PBEsol+D3 run on BiSbSeTe2 [R3m, no. 160], 2D sheet, thickness of 2 layers (remark: doubtful) finished: electron affinity (EA) = 4.69 eV
HSE06@PBE run on AlGa2N3 [Imm2, no. 44], (100)-oriented surface, 6.3-Å-thick slab finished: electron affinity (EA) = 3.47 eV
DFT-PBEsol run on Bi2CdSi [I-42d, no. 122], (110)-oriented surface, 4.6-Å-thick slab finished: electron affinity (EA) = 4.19 eV
DFT-PBEsol run on 3R-S2W, 2D sheet, number of layers: 1 finished: electron affinity (EA) = 3.65 eV